surface step AlH(CH3)2* + TiCl4* → AlH(CH3)2Cl* + TiCl3* on the aluminum-terminated (110) face of Al3Ti by rev-vdW-DF2 (remark: this method missed its lab check; the program warned about an electronic state) → activation barrier from the separately adsorbed reactants 0.48 eV
Cu-decorated Σ13(431)/[-111] STGB in bcc-Mo, substituting for Mo, 3.95 solute atoms per nm² by r2SCAN + Landauer transport (remark: this method missed its lab check on pure metals' clean boundaries; may not be converged) → specific resistance added to the clean boundary's 0.053 fΩ m², specific resistance 0.863 fΩ m², mean electron reflection probability 50.5 %, Landauer conductance per area 0.5851 ×10¹⁵ S/m²
an intermediate of the gas-phase ligand exchange Ir(CH2CHCHCH2)Cp + AlH3 → IrH(CH2CHCHCH2) + AlH2Cp, singlet, with both the old and the new bonds by ωB97X-D3(BJ) → Ir-C distance (bond that the reaction breaks) 2.30 Å, Ir-C Mayer bond order (bond that the reaction breaks) 0.84, Al-H distance (bond that the reaction breaks) 1.86 Å, Al-H Mayer bond order (bond that the reaction breaks) 0.44, Ir-H distance (bond that the reaction forms) 1.71 Å, Ir-H Mayer bond order (bond that the reaction forms) 0.48
InGaZnO4 in P2/m, Pt on Ga's site, with its cations ordered, net spin 0 μB at charge +1 and 1 μB at charge 0 by HISS (remark: a lower electronic state was found; such values missed their lab check) → vertical emission energy if radiative (electron capture at charge +1) 1.08 eV, vertical photoionization energy (electron release from charge 0) 3.58 eV, vertical emission energy if radiative (hole capture at charge 0) 0.46 eV, vertical photoionization energy (hole release from charge +1) 2.96 eV